Computed values

| formula | space group | case | functional | remark | highest zone-center phonon frequency [cm⁻¹] |
|---|---|---|---|---|---|
| Cl6FrRbTi | F-43m | at the lattice parameters of FrCsTiCl6 | PBEsol | without LO-TO splitting | 325 |
| GaSiSr | Pmmm | - | optPBE-vdW | without LO-TO splitting | 403 |
| ordered Na0.5Li0.5ScTe2 | I-4 | - | r2SCAN+D3(BJ) | without LO-TO splitting | 271 |
| O3SiZn | R3c | - | r2SCAN | without LO-TO splitting | 842 |
| SnC5Si2 | Amm2 | - | MACE-MPA-0 (machine-learned potential) | without LO-TO splitting | 926 |
| As3BIn3Sb | Pmm2 | - | HSE06 | without LO-TO splitting | 560 |
| N3WY | R3c | uniaxially strained by -1% along [11-20] | PBEsol | without LO-TO splitting | 976 |
| ClF | P2_1/c | - | PET-OMat-S+D3(BJ) (machine-learned potential) | doubtful: it relaxed to a cell whose proportions differ from the given one's by over 8%; without LO-TO splitting | 641 |